Computed values

MgMnPd<sub>6</sub> in I4mm
functional: BEEF-vdW
calculated energy gap: 0.00 eV

Al<sub>2</sub>As<sub>2</sub>GaP in Imm2, -3% biaxial strain in the (100) plane
functional: r²SCAN
volume: 21.1 A^3/atom

CSZr<sub>2</sub> MAX phase
functional: r²SCAN
near-Fermi-level density of states (DOS, window half-width ≈ 0.2 eV): 0.197 states/eV per atom

CdCr2GeO6 in R3, on the lattice of CdCr2SnO6
functional: r²SCAN
remark: doubtful
hole effective mass (harmonic mean over directions): 5.505 m_0

PtPd3Ni4 in Cm, spins ferromagnetic
functional: r²SCAN
calculated energy gap: 0.00 eV

MnFe14Si in Cmmm
functional: PBEsol+DMFT
largest persistent d-electron local moment in the paramagnet: 2.479 μ_B
largest instantaneous d-shell magnetic moment: 2.932 μ_B

N<sub>5</sub>Ti<sub>3</sub>VW in R3m
functional: MACE-MPA-0 (machine-learned potential)
remark: without LO-TO splitting
highest Γ-point phonon frequency: 545 cm-1

CoIrSi in P6<sub>3</sub>/mmc, on the lattice of CoNiSi
functional: optB88-vdW
near-Fermi-level density of states (DOS, window half-width ≈ 0.2 eV): 0.529 states/eV per atom
largest atomic spin magnetic moment: 0.000 μ_B

copper(I) dicyanamide (CuC<sub>2</sub>N<sub>3</sub>) in Cmcm
functional: rVV10
G<sub>H</sub>: 5.18 GPa
modulus of elasticity (Hill average): 14.26 GPa
Hill-averaged Poisson ratio: 0.378

BaHfNb<sub>2</sub>O<sub>8</sub> in P-3m1
functional: r²SCAN
formation energy from the elements: -3.25 eV per atom

Bi<sub>2</sub>Se<sub>6</sub>Sr<sub>3</sub> in R-3m, -1.2% uniaxial strain along [1-100]
functional: r²SCAN+D3(BJ)
volume: 29.6 A^3/atom

tristrontium tungstate (Sr<sub>3</sub>WO<sub>6</sub>) in Fm-3m
functional: GGA-PBEsol
formation energy from the elements: -2.66 eV per atom

AuHf<sub>2</sub>Pt<sub>3</sub>Zr<sub>2</sub> in Amm2
functional: PET-MAD-S 1.6 (machine-learned potential)
energy difference ΔE with respect to the I4mm ordered configuration: -11.65 meV atom⁻¹

Ni<sub>2</sub>Si<sub>6</sub>Ti in P-3m1, -1% biaxial strain in the (0001) plane
functional: r²SCAN
near-Fermi-level density of states (DOS, window half-width ≈ 0.2 eV): 0.349 states/eV per atom
elastic strain energy: 3.021 meV atom⁻¹
average in-plane stress (tensile positive): -3.423 GPa

CsF<sub>6</sub>GaHg in P312
functional: GGA-PBEsol
volume: 19.7 A^3/atom

C<sub>8</sub>H<sub>6</sub>N<sub>2</sub>O<sub>2</sub>S<sub>4</sub> in P-1, at 1.5 GPa
functional: HISS
calculated energy gap: 2.04 eV

ordered BeBr<sub>1.5</sub>I<sub>0.5</sub> in Cm
functional: r²SCAN+D3(BJ)
calculated energy gap: 5.42 eV

Al<sub>2</sub>CoIr<sub>2</sub>ReTi<sub>2</sub> in P-4m2
functional: GGA-PBEsol
K<sub>0</sub>: 235 GPa

C3H2F6O4S2 in P21, at 1 GPa
functional: HSE06+D3
calculated direct band gap: 7.218 eV

Ge<sub>2</sub>O<sub>5</sub>Zn in C2/c
functional: HSE06
remark: doubtful: it includes the strain energy of another functional's geometry
formation energy from the elements: -1.69 eV per atom

FeHf<sub>3</sub>Rh<sub>2</sub> in P4/mmm, -1.2% biaxial strain in the (001) plane
functional: MS-B86bl
near-Fermi-level density of states (DOS, window half-width ≈ 0.2 eV): 0.729 states/eV per atom
spin polarization near E<sub>F</sub>: 18.16 %
largest atomic spin magnetic moment: 1.324 μ_B

ordered Zr<sub>0.25</sub>Ti<sub>0.75</sub>O<sub>2</sub> in Pm, +2.4% uniaxial strain along [010]
functional: WC
remark: doubtful
electron band mass: 3.53 m_0

delafossite copper gallium oxide in R-3m, +3.38% shear strain between [1-100] and [0001]
functional: GGA-PBEsol
remark: doubtful
hole effective mass (harmonic mean over directions): 1.658 m_0

tin carbide (SnC) in P-4m2
functional: SCAN+rVV10
volume: 17.0 A^3/atom